SiOCH model surface of methylated a-SiO$_2$ (2.8 Si-CH$_3$/nm², 1.4 OH/nm²), reaction O-H* + Ru(EtCp)2 → O-Ru(EtCp)* + EtCpH (Ru(EtCp)2 = bis(ethylcyclopentadienyl)ruthenium) at a full inhibitor layer of butylphosphonic acid (bound by BuPO3H2 + OH* → PC4H10O3* + H2O; 0.7 per nm²), 1.45 nm² supercell by r2SCAN+rVV10 (remark: not checked against measurements; one patch of a glass that a learned potential made; the slab may have a lower form) → TS energy relative to separated reactants 1.76 eV, reaction barrier from the adsorbed state 2.66 eV, shift of the transition-state energy by the inhibitor, inhibited less uninhibited surface, each at its best site 0.57 eV, ΔE, separated reactants → adsorbed products 0.92 eV, reaction energy including product desorption, relative to the separated reactants 2.40 eV